Task: estimate the RPBE result for Si replacing Cu at the (112)[1-10] STGB in θ-CuAl2 (one solute per 0.83 nm² of boundary area) (remark: not checked against measurements).
Answer: lowest segregation energy, referenced to a substitutional site in bulk CuAl2 (negative values favour segregation) 0.23 eV